| Crystal | Case | Theory | Remark | Result |
|---|---|---|---|---|
| (0001)-oriented wurtzite-type AlN between N-terminated MoN(0001) electrodes at zero bias | 8-cation-plane slab, MoN in the NiAs structure epitaxially strained to the slab, atomically abrupt contacts, no domain walls | LDA on r2SCAN+rVV10 geometries | the same calculation in r2SCAN+rVV10 missed its lab check; an electrode reconstructed; includes any change in the interface's bonding | electron barrier with polarization pointing away from the electrode minus that with it pointing toward the electrode -0.69 eV |
| shorted thin-film capacitor of wurtzite-structured Ga0.67Sc0.33N(0001) with Ti-terminated TiN(111) as top and bottom electrodes | single-domain film 8 cation planes thick, less abundant cation ordered in zigzag chains, TiN in the rock-salt structure strained to match the film | RPBE on r2SCAN+rVV10 geometries | the same calculation in r2SCAN+rVV10 missed its lab check; an interface reacted; includes any change in the interface's bonding | electron barrier with polarization pointing away from the electrode minus that with it pointing toward the electrode 0.70 eV |
| short-circuited Ta(110)/HfO2(001)/Ta(110) capacitor with a polar Pca2_1 film | 8 cation layers in the film, Ta (bcc, Im-3m) strained to the film's in-plane lattice, sharp-interface monodomain model, P defined with respect to cubic fluorite | PBEsol on r2SCAN+rVV10 geometries | the same calculation in r2SCAN+rVV10 missed its lab check; includes any change in the interface's bonding | electron barrier with polarization pointing away from the electrode minus that with it pointing toward the electrode -0.45 eV |
| short-circuited Ti(0001)/ZrO2(111)/Ti(0001) capacitor with a polar Pca2_1 film | 6 cation planes thick, hcp Ti strained to fit the film, single domain, polarization counted from cubic fluorite | PBEsol with a finer k-mesh on r2SCAN+rVV10 geometries | the same calculation in r2SCAN+rVV10 missed its lab check; the electrode is strained by up to 7.4%; an electrode reconstructed; an interface reacted; includes any change in the interface's bonding | electron barrier with polarization pointing away from the electrode minus that with it pointing toward the electrode -0.08 eV |
| MFM capacitor at V = 0 (film: Pca21 ZrO2 (001), both electrodes: WN (0001) with N termination) | MFM stack with abrupt interfaces, single-domain FE of 8 cation layers, NiAs-type WN strained to the FE lattice, P counted from nonpolar cubic fluorite | RPBE on r2SCAN+rVV10 geometries | the same calculation in r2SCAN+rVV10 missed its lab check; the electrode is strained by up to 6.8%; an electrode reconstructed; includes any change in the interface's bonding | electron barrier with polarization pointing away from the electrode minus that with it pointing toward the electrode -1.56 eV |
| shorted SrRuO3(001)/BaTiO3(001)/SrRuO3(001) MFM stack (tetragonal P4mm ferroelectric, SrO electrode termination) | 17 cation-containing layers, TiO2 facing the electrodes, cubic SrRuO3 perovskite strained into registry with the film, atomically abrupt, monodomain | r2SCAN+rVV10 | this method missed its lab check; includes any change in the interface's bonding | electron barrier with polarization pointing away from the electrode minus that with it pointing toward the electrode 0.71 eV; electron barrier for polarization away from the electrode minus that for polarization toward it, with the difference scaled to a thick film 1.21 eV; effective electrode screening length (λ_eff) 0.156 Å |
| MFM capacitor at V = 0 (film: Pca21 Hf0.5Zr0.5O2 (001), both electrodes: TiN (111) with Ti termination) | 8 cation planes thick, ordered alloy, rock-salt TiN strained to fit the film, abrupt single-domain model, polarization counted from cubic fluorite, with 1/2 N added for each outermost cation at its top interface, at the bottom electrode | spin-polarized r2SCAN+rVV10 on geometries relaxed without spin | the same calculation in r2SCAN+rVV10 missed its lab check; a band edge is near the Fermi level in r2SCAN+rVV10, so carriers may spill into the film; includes any change in the interface's bonding | electron barrier with polarization pointing away from the electrode minus that with it pointing toward the electrode 0.28 eV |
| shorted thin-film capacitor of wurtzite-structured GaN(0001) with Zr-terminated ZrN(111) as top and bottom electrodes | 8-cation-layer monodomain film, abrupt interfaces, NaCl-type ZrN strained to match | PBEsol with a finer k-mesh on r2SCAN+rVV10 geometries | the same calculation in r2SCAN+rVV10 missed its lab check; carriers spilled into the film in r2SCAN+rVV10, so barriers and fields reflect a pinned band edge, not the interface; includes any change in the interface's bonding | electron barrier with polarization pointing away from the electrode minus that with it pointing toward the electrode -1.46 eV |
| (001)-oriented ferroelectric KNbO3 film (P4mm) sandwiched between short-circuited TiC(001) electrodes | 17 cation planes thick, ending in NbO2, rock-salt TiC strained to fit the film, abrupt single-domain model | PBEsol on r2SCAN+rVV10 geometries | the same calculation in r2SCAN+rVV10 missed its lab check; the electrode is strained by up to 8.1%; sensitive to the k-mesh; carriers spilled into the film in r2SCAN+rVV10, so barriers and fields reflect a pinned band edge, not the interface; includes any change in the interface's bonding | electron barrier with polarization pointing away from the electrode minus that with it pointing toward the electrode 0.30 eV |
| MFM capacitor at V = 0 (film: Pca21 ZrO2 (111), both electrodes: MoN (0001) with N termination) | MFM stack with abrupt interfaces, single-domain FE of 6 cation layers, NiAs-type MoN strained to the FE lattice, P counted from nonpolar cubic fluorite | LDA on r2SCAN+rVV10 geometries | the same calculation in r2SCAN+rVV10 missed its lab check; an electrode reconstructed; includes any change in the interface's bonding | electron barrier with polarization pointing away from the electrode minus that with it pointing toward the electrode 0.24 eV |
| a shorted capacitor of wurtzite GaN (0001) between Ta-ended TaN(111) electrodes | 8 cation planes thick, rock-salt TaN strained to fit the film, single domain | r2SCAN+rVV10 | this method missed its lab check; an interface reacted; a band edge is near the Fermi level in r2SCAN+rVV10, so carriers may spill into the film; includes any change in the interface's bonding | electron barrier with polarization pointing away from the electrode minus that with it pointing toward the electrode 0.42 eV; electron barrier for polarization away from the electrode minus that for polarization toward it, with the difference scaled to a thick film 0.43 eV; effective electrode screening length (λ_eff) 0.014 Å |
| w-AlN(0001) capacitor (W(110) electrodes, shorted, V = 0) | thickness 6 cation planes, bcc-W strained in plane to the ferroelectric, atomically sharp interfaces, monodomain | PBEsol on r2SCAN+rVV10 geometries | the same calculation in r2SCAN+rVV10 missed its lab check; the film is so thin that its interfaces distort its middle; includes any change in the interface's bonding | electron barrier with polarization pointing away from the electrode minus that with it pointing toward the electrode -0.84 eV |
| short-circuited Ru(0001)/Hf0.5Zr0.5O2(111)/Ru(0001) capacitor with a polar Pca2_1 film | 6 cation planes thick, ordered alloy, hcp Ru strained to fit the film, abrupt single-domain model, polarization counted from cubic fluorite, with 1 O added for each outermost cation at its top interface, at the top electrode | r2SCAN+rVV10 | this method missed its lab check; includes any change in the interface's bonding | electron barrier with polarization pointing away from the electrode minus that with it pointing toward the electrode 0.01 eV; electron barrier for polarization away from the electrode minus that for polarization toward it, with the difference scaled to a thick film 0.01 eV; effective electrode screening length (λ_eff) 0.002 Å |
| a shorted capacitor of tetragonal (P4mm) PbZr0.5Ti0.5O3 (001) between NbO2-ended SrNbO3(001) electrodes | 17 cation planes thick, ending in PbO, ordered alloy, cubic perovskite SrNbO3 strained to fit the film, abrupt single-domain model | PBEsol on r2SCAN+rVV10 geometries | the same calculation in r2SCAN+rVV10 missed its lab check; sensitive to spin; carriers spilled into the film in r2SCAN+rVV10, so barriers and fields reflect a pinned band edge, not the interface; includes any change in the interface's bonding | electron barrier with polarization pointing away from the electrode minus that with it pointing toward the electrode 0.44 eV |
| short-circuited W(110)/Hf0.5Zr0.5O2(001)/W(110) capacitor with a polar Pca2_1 film | 8 cation planes thick, ordered alloy, bcc W strained to fit the film, abrupt single-domain model, polarization counted from cubic fluorite, with Al in place of all the outermost cations and 1/2 O removed for each outermost cation at its top interface, at the top electrode | TASK on r2SCAN+rVV10 geometries | the same calculation in r2SCAN+rVV10 missed its lab check; includes any change in the interface's bonding | electron barrier with polarization pointing away from the electrode minus that with it pointing toward the electrode 1.10 eV |
| short-circuited Mo(110)/Hf0.5Zr0.5O2(001)/Mo(110) capacitor with a polar Pca2_1 film | 8 cation planes thick, ordered alloy, bcc Mo strained to fit the film, single domain, polarization counted from cubic fluorite, with Si in place of all the outermost cations at its top interface, at the bottom electrode | PBEsol on r2SCAN+rVV10 geometries | the same calculation in r2SCAN+rVV10 missed its lab check; an interface reacted; includes any change in the interface's bonding | electron barrier with polarization pointing away from the electrode minus that with it pointing toward the electrode 0.05 eV |
| shorted capacitor of wurtzite Al0.67Sc0.33N (0001) on Ti-ended TiN(111) and under Al(111) | 8 cation planes thick, ordered alloy with zigzag chains of the rarer cation, rock-salt TiN and fcc Al strained to fit the film, abrupt single-domain model, at the top electrode | PBEsol on r2SCAN+rVV10 geometries | the same calculation in r2SCAN+rVV10 missed its lab check; the bottom electrode is strained by up to 5.6%; an electrode reconstructed; includes any change in the interface's bonding | electron barrier with polarization pointing away from the electrode minus that with it pointing toward the electrode 0.06 eV |
| shorted thin-film capacitor of wurtzite-structured GaN(0001) with N-terminated HfN(111) as top and bottom electrodes | 8-cation-layer monodomain film, abrupt interfaces, NaCl-type HfN strained to match | r2SCAN+rVV10 | this method missed its lab check; an electrode reconstructed; sensitive to the k-mesh; a band edge is near the Fermi level in r2SCAN+rVV10, so carriers may spill into the film; includes any change in the interface's bonding | electron barrier with polarization pointing away from the electrode minus that with it pointing toward the electrode -0.38 eV; electron barrier for polarization away from the electrode minus that for polarization toward it, with the difference scaled to a thick film -0.37 eV; effective electrode screening length (λ_eff) -0.012 Å |
| w-Al0.67Sc0.33N(0001) capacitor (Ta(110) electrodes, shorted, V = 0) | 8 cation planes thick, ordered alloy with zigzag chains of the rarer cation, bcc Ta strained to fit the film, single domain | TASK on r2SCAN+rVV10 geometries | the same calculation in r2SCAN+rVV10 missed its lab check; the electrode is strained by up to 5.2%; an interface reacted; includes any change in the interface's bonding | electron barrier with polarization pointing away from the electrode minus that with it pointing toward the electrode -0.15 eV |
| T-phase (P4mm) PbTiO3 (001) layer between two grounded Pt (001) contacts | 17 cation planes thick, ending in TiO2, fcc Pt strained to fit the film, abrupt single-domain model, with Sn in place of all the outermost cations at its top interface, at the bottom electrode | RPBE on r2SCAN+rVV10 geometries | the same calculation in r2SCAN+rVV10 missed its lab check; carriers spilled into the film in r2SCAN+rVV10, so barriers and fields reflect a pinned band edge, not the interface; includes any change in the interface's bonding | electron barrier with polarization pointing away from the electrode minus that with it pointing toward the electrode 0.67 eV |
| shorted capacitor of wurtzite Al0.67Sc0.33N (0001) on Pt(111) and under Al(111) | 8 cation planes thick, ordered alloy with zigzag chains of the rarer cation, fcc Pt and fcc Al strained to fit the film, abrupt single-domain model, at the top electrode | PBEsol with a finer k-mesh on r2SCAN+rVV10 geometries | the same calculation in r2SCAN+rVV10 missed its lab check; an electrode reconstructed; includes any change in the interface's bonding | electron barrier with polarization pointing away from the electrode minus that with it pointing toward the electrode 0.10 eV |
| a shorted capacitor of wurtzite Al0.67Sc0.33N (0001) between Al(111) electrodes | 10 cation planes thick, ordered alloy with zigzag chains of the rarer cation, fcc Al strained to fit the film, abrupt single-domain model | r2SCAN+rVV10 | this method missed its lab check; an electrode reconstructed; includes any change in the interface's bonding | electron barrier with polarization pointing away from the electrode minus that with it pointing toward the electrode -0.17 eV; electron barrier for polarization away from the electrode minus that for polarization toward it, with the difference scaled to a thick film -0.16 eV; effective electrode screening length (λ_eff) -0.007 Å |
| HfO2(001) thin-film capacitor (polar Pca21 phase, VO2-terminated SrVO3(001) electrodes, short-circuited) | 8 cation planes thick, cubic perovskite SrVO3 strained to fit the film, abrupt single-domain model, polarization counted from cubic fluorite | PBEsol with a finer k-mesh on r2SCAN+rVV10 geometries | the same calculation in r2SCAN+rVV10 missed its lab check; the electrode is strained by up to 7.2%; an electrode reconstructed; sensitive to spin; includes any change in the interface's bonding | electron barrier with polarization pointing away from the electrode minus that with it pointing toward the electrode -0.57 eV |
| t-PbTiO3(001) (space group P4mm) between Rh-terminated RhAl(001) electrodes in short circuit | 16 cation planes thick, ending in TiO2 below and PbO above, CsCl-type RhAl strained to fit the film, abrupt single-domain model, at the top electrode | LDA on r2SCAN+rVV10 geometries | the same calculation in r2SCAN+rVV10 missed its lab check; the electrode is strained by up to 7.8%; carriers spilled into the film in r2SCAN+rVV10, so barriers and fields reflect a pinned band edge, not the interface; includes any change in the interface's bonding | electron barrier with polarization pointing away from the electrode minus that with it pointing toward the electrode 0.18 eV |